Simulation summary

Within harmonic transition-state theory on RPBE//rev-vdW-DF2, the reaction dmap* + H2O* → Hdmap* + OH* on Cu(111) (Hdmap: 1-dimethylamino-2-propanol, dmap: 1-dimethylamino-2-propoxide) is found to have a log10 of the forward rate constant in s⁻¹ (200 °C, per site at unit coverages) of 9.3, a log10 of the forward rate constant in s⁻¹ (300 °C, per site at unit coverages) of 9.6, a log10 of the forward rate constant in s⁻¹ (400 °C, per site at unit coverages) of 9.7 and a log10 of the backward rate constant in s⁻¹ (300 °C, per site at unit coverages) of 11.7.
Within r2SCAN + harmonic transition-state theory, hydrogen interstitial migration in cubic NW (Pm-3m) (excl. tunneling effects) (remark: not checked against measurements) is found to have a ratio of deuterium's diffusivity to hydrogen's (100 °C) of 0.60, a ratio of deuterium's diffusivity to hydrogen's (400 °C) of 0.67 and a ratio of deuterium's diffusivity to hydrogen's (800 °C) of 0.69.
Within r2SCAN with HSE06 band edges, the lithium interstitial (Li_i) in c-AsB (atoms exchanged with reservoirs of the pure elements) (remark: a lower state may be missing; not checked against measurements) is found to have a formation energy with Fermi level in mid gap of 1.00 eV and a most stable charge with Fermi level in mid gap of 1 e.
Within PBE0-D3(BJ), the gas-phase reaction MnCp(CO)2(PF3) → MnCp(CO)(PF3) + CO (remark: this method missed its lab check; a ground state's spin is unsure) is found to have a bond dissociation enthalpy at 298 K of 211.7 kJ/mol and a reaction entropy at 298 K and 1 bar of 181 J/(mol K).
the gas-phase dissociation YCp3 → YCp2 + Cp was studied in r2SCAN-D4//ωB97X-D3(BJ) (remark: not checked against measurements), where its bond dissociation energy at 0 K equals 3.89 eV.
Within HSE06, carbon interstitial migration in rutile GeO2 (P42/mnm) (path: the lowest for long-range travel, charge +2) (remark: not checked against measurements) is found to have a lowest principal value of the saddle's elastic dipole less the ground state's orientation average (positive if it expands the crystal) of -3.5 eV, a middle principal value of the saddle's elastic dipole less the ground state's orientation average (positive if it expands the crystal) of -0.1 eV and a highest principal value of the saddle's elastic dipole less the ground state's orientation average (positive if it expands the crystal) of 12.8 eV.
The molybdenum interstitial (Mo_i) in 4H-CSi was studied in r2SCAN with HSE06 band edges (remark: a lower state may be missing; less sure for a partly filled d or f shell; an unsure finite-size correction; the host's gap may be too narrow), where its transition level above valence band (+3/+2) equals 0.49 eV and its transition level below conduction band (+3/+2) equals 2.65 eV.
gaseous C12H26Br2GeN2 (SMILES CC1C(C)[N](C(C)(C)C)[Ge]([Br])([Br])[N]1C(C)(C)C) (from the crystal with space group P21/c, 4 formula units per primitive cell, hypothetical packing copied from the Si analogue, an ordered model of a disordered crystal) was studied in rev-vdW-DF2, where its dipole moment equals 3.24 D, its mean Ge-Br bond length equals 2.350 Å and its mean Ge-N bond length equals 1.818 Å.
the aqueous cleavage of the Ge-S bond of Ge(OH)3-SGeH3 (a cluster model of sulfur-passivated germanium) by water (associative reaction in pure water with 3 more waters included explicitly) was studied in PBE0-D3(BJ)/SMD//B3LYP-D4 (remark: this method missed its lab check), where its Gibbs energy barrier at 25 °C (largest rise from the reactants or any minimum reached first) equals 82.2 kJ/mol and its log10 of the Eyring rate per bond in s⁻¹ (25 °C, in pure water) equals -1.6.
Ta-substituted 2H-MoS2 (P63/mmc, 12.5% of the Mo sublattice, 2.3×10²¹ dopants/cm³) (bulk layered compound, periodic impurities in the neutral charge state, lattice vectors from r2SCAN+rVV10 before doping, SOC off) was studied in LAK on r2SCAN+rVV10 geometries (remark: the same calculation in HSE06 missed its lab check), where its computed change in the band gap on doping (between the host-like band edges) equals -0.143 eV.
Within r2SCAN+rVV10, the reaction [C5H6O2]H* + Hf(NMe2)4 → [C5H6O2]Hf(NMe2)3* + HNMe2 (Hf(NMe2)4 = tetrakis(dimethylamido)hafnium) at a full inhibitor layer of acetylacetone (enol) (bound by Hacac → C5H7O2* + ½ H2; 2.5 per nm²) on bare Ru(0001) surface (cell footprint 1.57 nm²) is found to have a Bader charge of the reacting O atom at the transition state of -1.25 e, a Bader charge of the reacting H atom at the transition state of 0.63 e, a Bader charge of the reacting Hf atom at the transition state of 2.42 e and a Bader charge of the reacting N atom at the transition state of -1.26 e.
Within rev-vdW-DF2, S_ad on CoSi2(111) (Si termination) (2.0 sulfur atoms per square nanometre, energetically most favourable site) is found to have a vibrational frequency of S in the fixed host (lowest of three modes) of 138 cm⁻¹, a vibrational frequency of S in the fixed host (middle of three modes) of 158 cm⁻¹ and a vibrational frequency of S in the fixed host (highest of three modes) of 307 cm⁻¹.